Sr2Pd4InBi3 (space group P-4m2) by r²SCAN+rVV10 -> real dielectric function ε1(633 nm) -7.4, Im(ε) at 633 nm 8.1
NpCr2Si2C (space group P4/mmm) by r2SCAN -> real dielectric function ε1(633 nm) 7.6, Im(ε) at 633 nm 18
CuPd4Se8 (space group R-3m) by r2SCAN -> real dielectric function ε1(633 nm) -3.4, Im(ε) at 633 nm 21
CaCo2Si3 (space group Cmcm) by r2SCAN -> real dielectric function ε1(633 nm) 0.52, Im(ε) at 633 nm 17
LaRh3As (space group I4mm) by r2SCAN -> real dielectric function ε1(633 nm) 0.23, Im(ε) at 633 nm 22
Heusler ScCu2In by r2SCAN -> real dielectric function ε1(633 nm) -3.9, Im(ε) at 633 nm 16
TaMnIrPt (space group Pmmm) by r2SCAN -> real dielectric function ε1(633 nm) 15, Im(ε) at 633 nm 26
Li4Ga (space group R-3m) by r2SCAN -> real dielectric function ε1(633 nm) -12, Im(ε) at 633 nm 5.8
WCr4Ga (space group F-43m) by r2SCAN -> real dielectric function ε1(633 nm) -2.7, Im(ε) at 633 nm 32
Ag3ZrTe4 (space group P-43m) by r²SCAN+rVV10 -> real dielectric function ε1(633 nm) 6.9, Im(ε) at 633 nm 0.18
ScZn11Al (space group C2/m) by r2SCAN -> real dielectric function ε1(633 nm) -1.3, Im(ε) at 633 nm 43
Zr2TiInC (space group P4/mmm) by r2SCAN -> real dielectric function ε1(633 nm) 15, Im(ε) at 633 nm 18
VNi9Al2 (space group P4/mmm) by r2SCAN -> real dielectric function ε1(633 nm) -11, Im(ε) at 633 nm 34
Mg14AlSi (space group P-6m2) by r2SCAN -> real dielectric function ε1(633 nm) -34, Im(ε) at 633 nm 17
Mg6Pd10Ag (space group P-31m) by r2SCAN -> real dielectric function ε1(633 nm) -7.8, Im(ε) at 633 nm 15
Pa2Os2In (space group P4/mbm) by r2SCAN -> real dielectric function ε1(633 nm) -5.2, Im(ε) at 633 nm 32